Relaxed structures from a DFT study of these cases:
- the reaction Zr(OiPr)3* + F* + iPrOH(g) → Zr(OiPr)4* + HF(g) at a top Zr atom (originally bonded to 6 F) on β-ZrF4(100)
- the reaction Zr(OiPr)4* → Zr vacancy + Zr(OiPr)4(g) at a top Zr atom (originally bonded to 6 F) on β-ZrF4(100)
- the reaction Zr* + 4 F* → Zr vacancy + ZrF4(g) at a top Zr atom (originally bonded to 6 F) on β-ZrF4(100)
- the reaction Zr* + 4 F* + 4 iPrOH(g) → Zr vacancy + Zr(OiPr)4(g) + 4 HF(g) at a top Zr atom (originally bonded to 6 F) on β-ZrF4(100)
- the etch reaction ZrF4(s) + 4 iPrOH(g) → Zr(OiPr)4(g) + 4 HF(g) of bulk ZrF4 (C2/c)
- a top Zr atom (originally bonded to 6 F) carrying 3 OiPr (the surface has 3 F fewer) on β-ZrF4(100)
- a top Zr atom (originally bonded to 6 F) carrying 4 OiPr (the surface has 4 F fewer) on β-ZrF4(100)

They can include metastable forms and reference structures, such as a clean host or a free molecule. Learned potentials proposed many of the starting structures, and made any amorphous part.

A slab (C12F124H28O4Zr32), relaxed in r2SCAN+rVV10 with the first 54 atoms held:
200
Lattice="12.5928 0 0 3.1541 12.1914 0 0 0 32.5" pbc="T T F"
F 8.293 0.229 6.013
F 3.203 1.425 6
F 3.574 6.325 6.014
F 11.076 7.521 6
F 10.513 4.226 6.604
F 6.764 6.041 6.618
F 5.794 10.322 6.604
F 14.638 12.137 6.617
F 1.495 4.386 6.896
F 9.369 10.482 6.896
F 5.878 0.895 7.079
F 13.751 6.991 7.079
F 4.005 3.724 7.285
F 11.879 9.819 7.285
Zr 4.113 1.719 7.613
Zr 2.83 5.574 7.57
Zr 11.987 7.815 7.613
Zr 10.704 11.67 7.57
F 10.845 2.102 8.087
F 6.126 8.197 8.088
F 8.74 5.354 8.188
F 4.021 11.45 8.188
F 11.486 5.972 8.32
F 6.767 12.068 8.32
F 4.787 5.819 8.4
F 12.66 11.915 8.4
Zr 11.532 0.152 8.48
Zr 10.416 4.125 8.471
Zr 6.812 6.248 8.48
Zr 5.697 10.221 8.471
F 7.436 0.999 9.049
F 2.662 2.151 9
F 2.717 7.094 9.049
F 10.536 8.247 9.001
F 0.376 1.393 9.327
F 5.309 2.244 9.284
F 8.855 3.015 9.265
F 12.305 3.808 9.312
F 6.688 4.335 9.289
F 8.249 7.488 9.327
F 13.182 8.34 9.285
F 4.135 9.111 9.265
F 7.586 9.904 9.312
F 14.561 10.431 9.289
F 2.225 4.56 9.396
F 10.1 10.656 9.396
F 10.72 0.757 10.428
Zr 7.088 2.545 10.386
Zr 1.327 2.974 10.4
F 10.132 5.055 10.414
F 6.001 6.853 10.428
Zr 2.369 8.641 10.386
Zr 9.201 9.069 10.4
F 5.413 11.15 10.414
F 14.089 7.048 11.434
F 9.703 7.279 11.441
F 3.293 10.172 11.447
F 6.243 0.952 11.457
F 1.819 1.194 11.488
F 8.652 1.645 11.478
F 3.092 3.329 11.493
F 5.626 3.487 11.537
F 8.028 4.052 11.467
F 13.399 4.646 11.526
F 3.908 7.746 11.488
F 10.948 9.44 11.51
F 13.476 9.569 11.534
F 8.659 10.753 11.547
F 12.285 2.457 11.587
F 7.572 8.552 11.558
Zr 9.381 5.383 12.346
F 5.569 9.58 12.328
Zr 4.65 11.471 12.347
F 12.204 0.106 12.4
Zr 10.595 1.458 12.369
F 10.295 3.477 12.395
F 7.486 6.188 12.399
Zr 5.877 7.566 12.38
F 5.077 5.679 12.722
F 12.957 11.776 12.741
F 11.398 5.671 12.751
F 6.639 11.773 12.807
F 4.611 1.781 13.096
F 2.678 5.14 13.128
Zr 13.414 6.015 13.138
F 12.474 7.876 13.127
Zr 4.325 3.819 13.156
Zr 12.181 9.909 13.181
F 10.569 11.271 13.155
Zr 8.673 12.075 13.161
F 9.404 6.738 13.942
F 9.258 1.768 13.96
F 13.065 4.018 13.977
F 8.642 4.307 14.043
F 2.17 7.309 14.03
F 4.591 7.882 13.978
F 7.108 8.041 14.037
F 14.092 9.72 14.008
F 3.942 10.414 13.992
F 1.434 0.647 14.061
F 6.842 1.212 14.059
F 2.715 2.803 14.068
F 6.23 3.62 14.066
F 10.564 8.918 14.069
F 8.401 10.184 14.081
F 11.778 1.844 14.153
F 4.669 0.224 15.082
Zr 0.984 2.382 15.06
F 4.158 4.616 15.079
F 12.69 6.228 15.067
Zr 8.856 8.365 15.132
Zr 7.826 2.712 15.166
Zr 3.069 8.878 15.203
F 12.084 10.697 15.152
F 9.667 3.054 16.142
F 7.959 6.721 16.064
F 4.934 9.23 16.149
F 8.186 0.897 16.204
F 6 2.198 16.246
F 1.824 3.98 16.169
F 10.444 7.433 16.226
F 13.811 8.267 16.206
F 9.803 9.917 16.237
F 2.381 1.431 16.31
F 3.515 7.089 16.316
F 2.683 10.329 16.372
F 7.444 4.191 16.505
F 7.537 9.135 16.502
F 12.294 2.554 16.642
Zr 4.412 1.106 16.984
Zr 3.375 5.144 17.033
F 11.533 5.105 17.043
Zr 12.32 7.098 17.027
Zr 11.221 11.176 17.052
F 5.399 5.46 17.178
F 6.506 11.466 17.206
F 3.953 3.118 17.29
F 9.272 12.073 17.306
F 14.082 6.054 17.449
F 11.885 9.226 17.455
F 13.103 11.793 17.534
Zr 7.416 5.816 17.936
Zr 6.035 9.565 17.918
H 0.857 0.231 17.952
Zr 10.739 3.345 17.994
F 6.152 7.563 18.193
F 9.152 4.676 18.253
F 9.172 2.099 18.534
F 8.611 7.172 18.596
F 4.343 9.648 18.778
F 4.347 1.071 18.876
H 0.77 2.547 18.936
F 3.406 5.132 18.917
F 12.029 7.027 18.884
C 0.975 0.409 19.022
O 11.507 1.651 19.007
O 11.234 11.476 19.078
H 14.597 8.76 19.213
H 9.342 10.649 19.168
H 2.037 0.448 19.271
C 12.896 1.691 19.443
F 7.149 9.971 19.418
F 11.444 4.244 19.516
F 6.732 5.049 19.533
H 3.681 11.761 19.547
Zr 9.941 0.314 19.647
H 10.994 8.93 19.889
C 10.128 10.916 19.88
H 6.281 0.726 20.309
C 14.406 8.673 20.284
O 14.096 11.044 20.325
H 13.354 8.436 20.44
C 10.61 9.672 20.587
H 2.416 7.85 20.673
H 3.251 10.155 20.847
C 9.603 11.972 20.822
C 12.957 1.917 20.939
H 7.896 3.321 20.857
C 14.771 9.975 20.971
H 9.772 9.225 21.124
H 12.447 2.84 21.21
H 8.649 11.636 21.23
O 9.374 1.159 21.254
H 1.406 1.987 21.255
H 9.539 3.843 21.272
H 11.392 9.925 21.307
H 12.494 1.078 21.466
H 10.305 12.125 21.642
C 8.622 3.398 21.666
C 8.911 2.036 22.267
H 8.212 4.071 22.421
C 14.43 9.987 22.45
H 13.362 9.814 22.599
H 7.977 1.609 22.656
H 14.69 10.948 22.897
H 10.862 2.533 23.034
H 2.388 9.202 22.971
C 9.932 2.087 23.389
H 10.144 1.085 23.764
H 9.554 2.693 24.214

A slab (C12F124H28O4Zr32), relaxed in r2SCAN+rVV10 with the first 54 atoms held:
200
Lattice="12.5928 0 0 3.1541 12.1914 0 0 0 32.5" pbc="T T F"
F 8.293 0.229 6.013
F 3.203 1.425 6
F 3.574 6.325 6.014
F 11.076 7.521 6
F 10.513 4.226 6.604
F 6.764 6.041 6.618
F 5.794 10.322 6.604
F 14.638 12.137 6.617
F 1.495 4.386 6.896
F 9.369 10.482 6.896
F 5.878 0.895 7.079
F 13.751 6.991 7.079
F 4.005 3.724 7.285
F 11.879 9.819 7.285
Zr 4.113 1.719 7.613
Zr 2.83 5.574 7.57
Zr 11.987 7.815 7.613
Zr 10.704 11.67 7.57
F 10.845 2.102 8.087
F 6.126 8.197 8.088
F 8.74 5.354 8.188
F 4.021 11.45 8.188
F 11.486 5.972 8.32
F 6.767 12.068 8.32
F 4.787 5.819 8.4
F 12.66 11.915 8.4
Zr 11.532 0.152 8.48
Zr 10.416 4.125 8.471
Zr 6.812 6.248 8.48
Zr 5.697 10.221 8.471
F 7.436 0.999 9.049
F 2.662 2.151 9
F 2.717 7.094 9.049
F 10.536 8.247 9.001
F 0.376 1.393 9.327
F 5.309 2.244 9.284
F 8.855 3.015 9.265
F 12.305 3.808 9.312
F 6.688 4.335 9.289
F 8.249 7.488 9.327
F 13.182 8.34 9.285
F 4.135 9.111 9.265
F 7.586 9.904 9.312
F 14.561 10.431 9.289
F 2.225 4.56 9.396
F 10.1 10.656 9.396
F 10.72 0.757 10.428
Zr 7.088 2.545 10.386
Zr 1.327 2.974 10.4
F 10.132 5.055 10.414
F 6.001 6.853 10.428
Zr 2.369 8.641 10.386
Zr 9.201 9.069 10.4
F 5.413 11.15 10.414
F 14.088 7.051 11.441
F 9.703 7.279 11.442
F 6.238 0.95 11.451
F 1.823 1.193 11.488
F 8.649 1.641 11.481
F 3.093 3.331 11.491
F 5.625 3.487 11.536
F 8.028 4.05 11.469
F 13.398 4.649 11.525
F 3.908 7.744 11.489
F 10.947 9.439 11.514
F 13.474 9.57 11.532
F 3.294 10.165 11.455
F 8.662 10.753 11.545
F 12.288 2.456 11.586
F 7.571 8.552 11.554
Zr 9.381 5.382 12.345
F 5.57 9.58 12.328
Zr 4.654 11.47 12.348
F 12.208 0.101 12.391
Zr 10.595 1.458 12.368
F 10.296 3.477 12.387
F 7.486 6.187 12.396
Zr 5.877 7.566 12.379
F 5.075 5.682 12.722
F 12.96 11.777 12.748
F 11.396 5.673 12.752
F 6.643 11.774 12.813
F 4.611 1.783 13.099
F 2.675 5.14 13.129
Zr 13.411 6.011 13.144
F 12.476 7.874 13.137
Zr 4.325 3.82 13.154
Zr 12.184 9.908 13.182
F 10.574 11.272 13.158
Zr 8.68 12.079 13.157
F 9.402 6.738 13.944
F 6.853 1.227 14.039
F 9.268 1.776 13.966
F 13.056 4.014 13.967
F 8.652 4.309 14.044
F 2.163 7.304 14.037
F 4.595 7.888 13.985
F 7.111 8.041 14.028
F 14.1 9.721 14.001
F 3.958 10.412 14.009
F 1.437 0.643 14.056
F 11.78 1.834 14.138
F 2.711 2.802 14.06
F 6.23 3.624 14.061
F 10.57 8.916 14.076
F 8.408 10.182 14.068
F 4.705 0.227 15.084
Zr 0.98 2.377 15.052
F 4.159 4.618 15.074
F 12.674 6.211 15.083
Zr 8.857 8.37 15.126
Zr 7.83 2.719 15.167
Zr 3.067 8.877 15.2
F 12.088 10.684 15.155
F 1.821 3.99 16.143
F 7.945 6.747 16.073
F 8.17 0.886 16.19
F 9.647 3.05 16.178
F 10.44 7.426 16.237
F 13.794 8.262 16.2
F 4.898 9.188 16.228
F 9.795 9.931 16.236
F 2.378 1.433 16.308
F 6.017 2.195 16.252
F 3.488 7.078 16.302
F 15.254 10.312 16.38
F 7.412 4.22 16.472
F 7.517 9.165 16.456
F 12.261 2.567 16.602
Zr 4.42 1.114 16.985
Zr 3.367 5.145 17.025
Zr 12.318 7.104 17.037
F 11.556 5.091 17.138
Zr 11.223 11.179 17.051
F 5.388 5.5 17.165
F 6.555 11.479 17.163
F 3.968 3.134 17.266
F 9.276 12.086 17.373
F 14.076 6.05 17.458
F 11.876 9.223 17.462
F 13.123 11.806 17.477
Zr 7.39 5.823 17.933
Zr 6.083 9.608 17.926
Zr 10.749 3.333 18.034
H 1.381 2.732 18.175
F 9.112 4.665 18.211
F 6.088 7.606 18.247
F 9.223 2.053 18.539
F 8.574 7.184 18.597
F 4.524 10.282 18.782
F 4.245 1.099 18.871
F 3.419 5.146 18.91
F 12.053 7.04 18.903
H 2.418 8.909 18.887
O 11.603 1.639 19.024
O 11.308 11.459 19.07
H 9.568 10.343 19.174
H 0.746 0.579 19.276
C 1.249 2.671 19.251
F 7.327 9.908 19.344
F 6.71 5.045 19.524
Zr 10.033 0.262 19.604
C 12.93 1.525 19.646
H 13.471 3.625 19.629
H 2.235 2.504 19.686
F 11.19 4.205 19.664
C 14.806 8.669 19.932
C 10.271 10.799 19.882
H 13.792 8.276 20.018
H 6.031 0.462 20.081
H 11.466 9.01 20.105
O 14.197 10.966 20.209
H 2.907 7.89 20.258
C 10.913 9.719 20.718
C 9.552 11.841 20.703
H 8.46 3.501 20.812
C 14.961 9.917 20.782
H 3.411 10.246 20.758
O 9.508 1.101 21.231
C 12.786 1.479 21.157
H 10.132 9.171 21.248
H 8.697 11.379 21.197
H 7.075 0.053 21.457
H 12.163 0.649 21.49
H 12.357 2.416 21.517
H 11.585 10.166 21.454
H 1.181 1.357 21.604
H 7.215 2.498 21.569
C 8.156 3.023 21.743
C 9.227 2.067 22.233
C 14.539 9.699 22.224
H 13.515 9.326 22.274
H 10.158 2.628 22.39
H 7.981 3.808 22.481
H 2.599 8.962 22.696
H 14.602 10.629 22.791
H 7.926 0.801 23.403
C 8.856 1.361 23.524
H 9.642 0.665 23.821
H 8.714 2.088 24.325
